{"formula": "reaction Rh(C2H4)2(acac)* → Rh(C2H4)2* + acac* on Rh(111) precovered with 10.2 H per nm²", "case": "1.57 nm² cell, acac: acetylacetonate", "xc": "optB88-vdW//rev-vdW-DF2", "remark": "the same calculation in rev-vdW-DF2 missed its lab check on clean surfaces' barriers", "activation barrier from the adsorbed reactant [eV]": 0.51, "energy of the transition state less that on the clean surface, both relative to the gas [eV]": 0.37}
{"formula": "reaction H₂O* → OH* + H* on Ir(211) precovered with 1.6 hfac per nm²", "case": "1.82 nm² cell, hfac: hexafluoroacetylacetonate", "xc": "optB88-vdW//rev-vdW-DF2", "remark": "the same calculation in rev-vdW-DF2 missed its lab check on clean surfaces' barriers", "activation barrier from the adsorbed reactant [eV]": 0.90, "reverse activation barrier from the separately adsorbed products [eV]": 1.23}
{"formula": "the reaction HCHO* → CH2* + O* on Ru(0001) precovered with 1.9 chd per nm²", "case": "1.59 nm² cell, chd: 1,3-cyclohexadiene", "xc": "rev-vdW-DF2", "remark": "this method missed its lab check on clean surfaces' barriers", "activation barrier from the adsorbed reactant [eV]": 0.87, "reverse activation barrier from the separately adsorbed products [eV]": 1.97}
{"formula": "CH₃CH₂OH* → CH₃CH₂O* + H* on Mo(110) already carrying 3.6 × 10¹⁴ PF₃/cm²", "case": "1.12 nm² cell", "xc": "RPBE//rev-vdW-DF2", "activation barrier from the adsorbed reactant [eV]": 0.51, "reverse activation barrier from the separately adsorbed products [eV]": 1.53, "energy of the transition state less that on the clean surface, both relative to the gas [eV]": -0.11}